Simulation summary

gaseous Rh(C5Me5)(cod), name: (1,5-cyclooctadiene)(pentamethylcyclopentadienyl)rhodium; G0W0@ωB97X-D3(BJ)//ωB97X-D3(BJ) (remark: not checked against measurements); binding energy of occupied level 7 (counted from the highest, with levels of like energy grouped) 9.3 eV; binding energy of occupied level 8 (counted from the highest, with levels of like energy grouped) 9.6 eV; binding energy of occupied level 9 (counted from the highest, with levels of like energy grouped) 10.9 eV; binding energy of occupied level 10 (counted from the highest, with levels of like energy grouped) 11.6 eV; binding energy of occupied level 11 (counted from the highest, with levels of like energy grouped) 11.9 eV; binding energy of occupied level 12 (counted from the highest, with levels of like energy grouped) 12.3 eV
cleavage by HF with HCl of the Si–O bond of Si(NH₂)₃–OSiH₃, a silicon oxynitride cluster, in aqueous medium, reactants plus 3 explicit H2O, preformed etchant complex conc. 1 M, associative mechanism; LC-ωPBE-D3(BJ)/SMD//B3LYP-D4 (remark: this method missed its lab check); Gibbs energy of the fourth transition state relative to the separated reactants (H transfer, 25 °C) -69.8 kJ/mol; Gibbs energy of the fourth intermediate relative to the separated reactants (adduct, 25 °C) -69.1 kJ/mol; Gibbs energy of the product complex relative to the separated reactants (25 °C) -154.1 kJ/mol
amorphous gallium-zinc oxide (1:5 Ga:Zn), O atom (bonded to 4 Zn; 3.28 Å from the defect) at interstitial H (charge -1; as a hydroxyl; nearest metals Zn at 2.2 Å, Zn at 2.4 Å, Zn at 2.4 Å, Zn at 2.4 Å and Zn at 2.8 Å); DFT (r2SCAN) (remark: such values missed their lab check; a learned potential made the glass; it may ionize in a larger cell; metals trap two of the electrons, and in HSE06 such forms are almost never as stable as charge +1; includes a lasting rearrangement of the glass); quadrupole coupling C_Q of ¹⁷O -2.34 MHz; field-gradient asymmetry η 0.32
bond-breaking step that turns adsorbed SiF₂I₂ into adsorbed SiFI₂ plus fluorine adatom on Si/Ti-terminated Ti₅Si₃(0001); RPBE//rev-vdW-DF2 (remark: not checked against measurements; the program warned about an electronic state; an adsorbate has partly split); reaction energy (each species adsorbed separately) -1.43 eV
(111)-oriented polar orthorhombic HfO₂ (space group Pca2_1) between short-circuited (0001)-oriented ruthenium electrodes, 6 cation planes thick, hcp Ru strained to fit the film, abrupt single-domain model, polarization counted from cubic fluorite, with 1/2 F added for each outermost cation at its top interface, polarized away from the top interface, at the interface that the polarization points away from; r2SCAN+rVV10 (remark: not checked against measurements); areal density of contacts from the film's O to the electrode's Ru 11.1 per nm²; shortest length of contacts from the film's O to the electrode's Ru 2.01 Å; mean length of contacts from the film's O to the electrode's Ru 2.17 Å; areal density of contacts from the film's F to the electrode's Ru 2.2 per nm²; shortest length of contacts from the film's F to the electrode's Ru 2.02 Å; mean length of contacts from the film's F to the electrode's Ru 2.02 Å
α-cristobalite SiO₂(101) with 4.9 × 10¹⁴ OCH₃ cm⁻², etch step (*O)3Si(OCH3) + H2O(g) → (*O)3Si(OH) + CH3OH(g) (H2O replacing OCH3), lateral cell size: 1.63 nm²; r2SCAN+rVV10; zero-point correction to the activation barrier (from the adsorbed state) -0.05 eV; zero-point correction to the transition-state energy (relative to the separated reactants) 0.04 eV; zero-point correction to the adsorption energy before reaction 0.08 eV; zero-point correction to the reaction energy (from the separated reactants to the separated products) 0.03 eV
hexagonal GeO₂, lanthanum interstitial defect, in the energetically most favorable arrangement on its migration route; DFT (r2SCAN) (remark: a rival form or path lies close; depends on the cell's size; not checked against measurements); lowest principal value of the elastic dipole (positive if it expands the crystal) (charge +3, Fermi level at the valence band top) -0.3 eV; middle principal value of the elastic dipole (positive if it expands the crystal) (charge +3, Fermi level at the valence band top) 6.1 eV; highest principal value of the elastic dipole (positive if it expands the crystal) (charge +3, Fermi level at the valence band top) 12.6 eV
monoclinic HfO2 [P21/c], C on O's site next to W on Hf's site, charge -2, spin 1, on the O site with 4 Hf at a mean 2.20 Å, about C1 symmetry, nucleus: Hf with 6 O at 2.06 to 2.28 Å and 1 C at 2.17 Å, 3.24 Å from the atom with the most spin; DD-PBE0 on HSE06 geometries (remark: hardly checked against measurements for such a metal; the isotropic part lacks core polarization); isotropic ¹⁷⁷Hf hyperfine coupling a 17.5 MHz; axial ¹⁷⁷Hf hyperfine coupling b (A∥ = a + 2b) 0.74 MHz